First-principles data

## bare (110) facet of NiAl, etch step SF6(g) → 2 F (each on 1 Al) + SF4 (on 1 Ni), where the SF4 is held only through its F, with no bond from its S to the surface (SF6 breaking its S-F bond), 0.92 nm² cell
rev-vdW-DF2//r²SCAN+rVV10 results
remark: not checked against measurements; a structure isn't fully relaxed
activation barrier (from the adsorbed state): 0.14 eV
transition-state energy (relative to the separated reactants): -0.03 eV
reverse barrier: 3.63 eV
overall barrier (largest rise from any state to a later one): 0.14 eV

## OH-covered a-InGaZnO₄ with 6.9 OH nm⁻², reaction O-WF5* + H2O → O-WF4(OH)* + HF (co-reactant's ligand exchange; following O-H* + WF6 → O-WF5* + HF; the grafted W is bonded to one O and one OH of the surface), 1.16 nm² cell
RPBE//r²SCAN+rVV10 results
remark: r2SCAN+rVV10 missed its lab check on barriers; one patch of a glass that a learned potential made
activation barrier (from the adsorbed state): 0.71 eV
transition-state energy (relative to the separated reactants): 0.59 eV
reverse barrier (from the adsorbed products): 0.52 eV

## hydrogen-terminated Si(001)-2×1 surface, reaction GaCl3(g) + H* → GaCl2* + HCl(g) (exchange with a surface group; the two bonds swap partners) at a surface Ge atom next to Ge, 2.36 nm² cell
ωB97M-V//r²SCAN+rVV10 results
remark: not checked against measurements
activation barrier (from the adsorbed state): 1.34 eV
transition-state energy (relative to the separated reactants): 0.64 eV
reverse barrier (from the adsorbed products): 0.99 eV
overall barrier (largest rise from any state to a later one, desorption included): 1.34 eV

## otherwise H-covered Si(001)-2×1, with one Sn atom just under the site, reaction Cl* + H* → HCl(g) (recombinative desorption) at the two atoms of one dimer (Si-Cl and Si-H), 2.36 nm² cell
rev-vdW-DF2//r²SCAN+rVV10 results
remark: r2SCAN+rVV10 missed its lab check on barriers; no saddle was found
activation barrier: 2.71 eV

## clean Si(001)-2×1, strained by +1.5% in its plane, reaction C (second layer) + Si (top layer) → C (top layer) + Si (second layer) (direct exchange between the top two layers; the two bonded atoms swap places directly, with no adatom or vacancy to help), 2.44 nm² cell
HSE06-D3(BJ)//r²SCAN+rVV10 results
remark: not checked against measurements; its electronic state is in doubt
activation barrier (from an intermediate): 1.58 eV
reverse barrier: 2.14 eV
overall barrier (largest rise from any state to a later one): 1.68 eV

## hydrogen-terminated Ge(001)-2×1 surface, reaction SiCl2(g) + H* → SiHCl2* (insertion in a surface bond) at a surface Ge atom, 2.56 nm² cell
r²SCAN+rVV10 results
remark: not checked against measurements
activation barrier (from the adsorbed state): 0.62 eV
transition-state energy (relative to the separated reactants): -0.10 eV
reverse barrier: 2.10 eV
overall barrier (largest rise from any state to a later one): 0.62 eV

## hydroxylated α-cristobalite SiO₂(101) with 4.9 single silanols per nm², etch step (*O)Si(OH)3 + H2O(g) + H2O(g) → *OH + H2O(g) + Si(OH)4(g) (H2O breaking the last Si-O back bond, with a second H2O as the proton's relay; once the site has reacted with 2 H2O), 1.63 nm² cell
ωB97M-V//r²SCAN+rVV10 results
remark: r2SCAN+rVV10 missed its lab check on barriers; a higher saddle may lie on the way; the saddle covers only a later part of the step
activation barrier (from the adsorbed state): 2.47 eV
transition-state energy (relative to the separated reactants): 1.11 eV

## amorphous Si3N4 with 4.3 NH2 and 4.3 NH per nm², etch step (*N)3Si(NH2) + HF(g) + HF(g) → (*N)2SiF(NH2) + *NH + HF(g) (HF breaking the Si-N back bond, with a second HF as the proton's relay), at a site where one Si atom starts bonded to N at 1.73, N at 1.73, N at 1.79, N at 1.79 Å, 1.16 nm² cell
ωB97M-V//r²SCAN+rVV10 results
remark: r2SCAN+rVV10 missed its lab check on barriers; a higher saddle may lie on the way; its edge-sharing tetrahedra may be unusually reactive; one patch of a glass that a learned potential made; one site of one small amorphous model; the saddle may be that of another motion; the surface is metastable, as it has a lower form
activation barrier (from the adsorbed state): 0.74 eV
transition-state energy (relative to the separated reactants): -0.78 eV
reverse barrier (from the adsorbed products): 1.91 eV
overall barrier (largest rise from any state to a later one, desorption included): 0.74 eV

## (2×1)-reconstructed Si(001) slab with the remaining surface sites capped by Cl atoms, reaction SiH3CH3(g) → SiH3* + CH3* (dissociative adsorption) at the two atoms of one dimer (bare Si and bare Si), 2.36 nm² cell
HSE06-D3(BJ)//r²SCAN+rVV10 results
remark: r2SCAN+rVV10 missed its lab check on barriers; a higher saddle may lie on the way
activation barrier (from the adsorbed state): 1.22 eV
transition-state energy (relative to the separated reactants): 0.37 eV
reverse barrier: 3.03 eV

## Ru(0001) with a terrace O coverage of 1.0 nm⁻², etch step *Ru + *O → RuO(g) (the Ru is an adatom, and takes O from the terrace), 1.01 nm² cell
RPBE//r²SCAN+rVV10 results
remark: not checked against measurements; its electronic state is in doubt
activation barrier: 0.31 eV
reverse barrier (from the adsorbed products): 0.11 eV

## H-covered GaN(000-1) surface, reaction Ga(CH3)3(g) + H* → Ga(CH3)2* + CH4(g) (exchange with a surface group; the molecule's C atom bonds to the surface group's H atom, and the rest of the molecule stays on the surface) at a surface N atom, H on three top atoms in four, 1.05 nm² cell
ωB97M-V//r²SCAN+rVV10 results
remark: not checked against measurements
activation barrier (from the adsorbed state): 1.67 eV
transition-state energy (relative to the separated reactants): -0.16 eV
reverse barrier (from the adsorbed products): 1.02 eV

## hydroxylated m-ZrO₂(-111) with 4.5 bridging OH/nm², reaction MoCl5 → MoCl4* + Cl* at a full inhibitor layer of acetylacetone (enol) (bound by Hacac + OH* → C5H7O2* + H2O; 3.0 per nm²), 1.33 nm² cell
optB88-vdW//r²SCAN+rVV10 results
remark: not checked against measurements; an unconfirmed saddle; the adsorbed precursor is ionized, so this holds only at about one per cell
activation barrier (from the adsorbed state): 1.13 eV

## clean α-MoO₃(010) surface, ligand transfer O* + SO2Cl2 → O-SO2Cl* + Cl*, which hands Cl to a top Mo atom (originally bonded to 6 O), 1.29 nm² cell
HSE06-D3(BJ)//r²SCAN+rVV10 results
remark: not checked against measurements; a lower path may exist; the slab may be too thin
activation barrier (from the adsorbed state): 2.83 eV
transition-state energy (relative to the separated reactants): 2.42 eV
reverse barrier: 2.03 eV
overall barrier (largest rise from any state to a later one): 2.83 eV

## clean Cu(111), reaction triazole → C2H2N3* + H* (by N-H scission; triazole = 1,2,4-triazole), 0.88 nm² cell
r²SCAN+rVV10 results
remark: this method missed its lab check on barriers
activation barrier (from the adsorbed state): 0.99 eV
transition-state energy (relative to the separated reactants): 0.03 eV

## amorphous HfO2 with 6.7 OH per nm², carrying the product of MoF6 → MoF5* + F* (with one of the surface's O pulled off it and onto the Mo in the product's settled form), reaction MoOF5* + H2 → MoHOF4* + HF, 1.19 nm² cell
rev-vdW-DF2//r²SCAN+rVV10 results
remark: not checked against measurements; a higher saddle may lie on the way; an unconfirmed saddle; one patch of a glass that a learned potential made; the precursor's own reaction is doubtful
activation barrier (from the adsorbed state): 1.33 eV
transition-state energy (relative to the separated reactants): 1.27 eV

## low-k organosilicate glass (SiCOH) with a 1:1 CH3:Si ratio (Si₂₂C₂₂O₃₃H₆₆ supercell), reaction Si-CH3 + HF → Si-F + CH4 of one molecule with one Si-CH3 bond, at the bond with the lowest transition state found
rev-vdW-DF2 on r²SCAN+rVV10 geometries results
remark: barely checked against measurements; the glass is a bond-switching model; probably about 0.2 eV too low, to judge by coupled cluster on molecules
activation barrier (from the molecule's lowest state beside the bond): 1.72 eV

## clean W(110), reaction PhCOOH → C7H5O2* + H* (by O-H scission; PhCOOH = benzoic acid), 1.13 nm² cell
optB88-vdW//r²SCAN+rVV10 results
remark: r2SCAN+rVV10 missed its lab check on barriers
activation barrier (from the adsorbed state): 0.42 eV
transition-state energy (relative to the separated reactants): -3.00 eV

## amorphous TiO₂ film surface with an areal OH density of 4.1/nm², reaction C4H9S* → C4H8 + S* + H* at a full inhibitor layer of butanethiol (bound by BuSH + OH* → C4H9S* + H2O; 2.7 per nm²), 1.46 nm² cell
rev-vdW-DF2//r²SCAN+rVV10 results
remark: r2SCAN+rVV10 missed its lab check on layers' densities and losses; one patch of a glass that a learned potential made
activation barrier: 1.99 eV

## TiN (100), bare, reaction [C5H7O2]* + Ru(EtCp)2 → EtCp* + [C5H7O2]Ru(EtCp)* (Ru(EtCp)2 = bis(ethylcyclopentadienyl)ruthenium) at a full inhibitor layer of acetylacetone (enol) (bound by Hacac → C5H7O2* + ½ H2; 3.4 per nm²), less one molecule per cell,, 1.78 nm² cell
rev-vdW-DF2//r²SCAN+rVV10 results
remark: not checked against measurements; a structure isn't fully relaxed; from a constrained structure, not a true saddle; its electronic state is in doubt
activation barrier (from the adsorbed state): 4.90 eV

## clean (2×2)-reconstructed AlN(000-1) with aluminum adatoms, reaction NH3(g) → NH2* + H* (dissociative adsorption; NH2 goes to the Al adatom and H to the N rest atom) at an adatom and the nearest rest atom (bare Al and bare N), 1.00 nm² cell
RPBE//r²SCAN+rVV10 results
remark: r2SCAN+rVV10 missed its lab check on barriers
activation barrier (from the adsorbed state): 0.43 eV
transition-state energy (relative to the separated reactants): -0.99 eV
reverse barrier: 1.74 eV

## unpassivated MgO(100) surface, etch step Cl2(g) → Cl (on 1 Mg) + Cl (on 1 O) (Cl2 breaking its Cl-Cl bond), 1.41 nm² cell
HSE06-D3(BJ)//r²SCAN+rVV10 results
remark: not checked against measurements; a lower path may exist
activation barrier (from the adsorbed state): 0.92 eV
transition-state energy (relative to the separated reactants): 0.28 eV
reverse barrier: 0.40 eV

## otherwise unpassivated GaAs(110) surface, reaction CH3* + H* → CH4(g) (recombinative desorption) at two bonded surface atoms (Ga-CH3 and As-H), 1.35 nm² cell
HSE06-D3(BJ)//r²SCAN+rVV10 results
remark: r2SCAN+rVV10 missed its lab check on barriers; a higher saddle may lie on the way
activation barrier: 1.62 eV
reverse barrier (from the adsorbed products): 1.93 eV

## hydroxyl-terminated α-Al₂O₃(0001), 15.3 bridging OH per nm², reaction Ru(chd)(CO)3 → Ru(chd)(CO)2* + CO (neutral ligand's displacement; chd = 1,3-cyclohexadiene), 1.37 nm² cell
HSE06-D3(BJ)//r²SCAN+rVV10 results
remark: not checked against measurements; a higher saddle may lie on the way; a lower path may exist; the saddle may be that of another motion
activation barrier (from the adsorbed state): 1.80 eV
transition-state energy (relative to the separated reactants): 0.95 eV
reverse barrier (from the adsorbed products): 0.25 eV
overall barrier (largest rise from any state to a later one, desorption included): 1.84 eV

## BPSG (Si₂₈B₆P₄O₇₅ model, Si:B:P = 14:3:2), reaction P-O + H2O → P-OH + H-O of one molecule with one P-O bond, at one 1.58 Å bond picked for a low transition state, with the attacked P bonded to 4 O, and the leaving O to 1 P and 1 Si at an angle of 131° to the bond
PBE0-D3(BJ) on r²SCAN+rVV10 geometries results
remark: barely checked against measurements; the glass is a bond-switching model; other bonds change too; probably about 0.2 eV too low, to judge by coupled cluster on molecules; the highest of 3 saddles; the H passes by way of another atom; includes the molecule's move from another atom, where it may react more easily; a higher saddle may lie on the way
activation barrier (from the molecule's lowest state beside the bond): 1.34 eV